Simulation summary

According to r2SCAN meta-GGA, C2 N1 Si3 W6 [P2, no. 3] (+1% biaxial strain in (001), no Poisson relaxation) has a density of electronic states g(E) within roughly 0.4 eV on either side of the Fermi level of 0.448 states/eV per atom. At the SCAN level, Cr1 Mo4 Si3 [I4/mcm, no. 140] shows a density of electronic states g(E) within roughly 0.4 eV on either side of the Fermi level of 0.649 states/eV per atom. At the AM05 level, Ge3 V1 W4 [I4/mcm, no. 140] (+1.5% (001) biaxial strain) (remark: doubtful: the average over energy may be far from the value at the Fermi level itself, and can even change the other way) shows a density of electronic states g(E) within roughly 0.4 eV on either side of the Fermi level of 0.545 states/eV per atom. According to MVS, Sn3Zn3SeTe5 [P2/m] has a density of electronic states g(E) within roughly 0.4 eV on either side of the Fermi level of 0.214 states/eV per atom.